{"formula": "LaLu5Rh4", "sg": "P4/mmm", "xc": "r2SCAN", "enthalpy of formation [eV/atom]": -0.80}
{"formula": "intermetallic Th2Pd2Bi", "sg": "P4/mbm, No. 127", "xc": "r²SCAN+rVV10", "enthalpy of formation [eV/atom]": -0.86}
{"formula": "intermetallic Zr2Pd2GaBi", "sg": "P-4m2, No. 115", "xc": "r2SCAN", "enthalpy of formation [eV/atom]": -0.69}
{"formula": "intermetallic YbCd2Sn", "sg": "P4/mmm, No. 123", "xc": "BEEF-vdW", "enthalpy of formation [eV/atom]": -0.32}
{"formula": "cubic HgCsCl3", "xc": "r2SCAN", "enthalpy of formation [eV/atom]": -1.43}
{"formula": "intermetallic LiMgCd", "sg": "P3m1, No. 156", "xc": "r2SCAN", "enthalpy of formation [eV/atom]": -0.17}
{"formula": "SnSr3Se2S2", "sg": "Fmm2, No. 42", "xc": "HSE06", "enthalpy of formation [eV/atom]": -1.81}
{"formula": "hafnium technetium antimonide (HfTcSb)", "sg": "I4/mmm, No. 139", "xc": "r2SCAN", "enthalpy of formation [eV/atom]": -0.48}
{"formula": "uranium beryllium carbide (UBe16C9)", "sg": "R-3m, No. 166", "xc": "r2SCAN", "enthalpy of formation [eV/atom]": -0.27}
{"formula": "Sc2YI4Br2", "sg": "P-3m1, No. 164", "xc": "r²SCAN+rVV10", "enthalpy of formation [eV/atom]": -1.46}
{"formula": "intermetallic Cu3Tl2In2Ga8", "sg": "I4/mmm, No. 139", "xc": "PBEsol", "enthalpy of formation [eV/atom]": -0.04}
{"formula": "Ca3BC2", "sg": "P4/mmm, No. 123", "xc": "r2SCAN", "enthalpy of formation [eV/atom]": -0.11}
{"formula": "magnesium beryllium phosphide (Mg2BeP2)", "sg": "P3m1, No. 156", "xc": "r2SCAN", "enthalpy of formation [eV/atom]": -0.60}
{"formula": "intermetallic TbRhIn", "sg": "P-62m, No. 189", "xc": "r2SCAN", "enthalpy of formation [eV/atom]": -0.85}
{"formula": "scandium nickel phosphide (ScNiP)", "sg": "Pnma, No. 62", "xc": "r²SCAN+rVV10", "enthalpy of formation [eV/atom]": -1.30}
{"formula": "cesium phosphide (CsP2)", "sg": "P2_1/m, No. 11", "xc": "r2SCAN", "enthalpy of formation [eV/atom]": -0.51}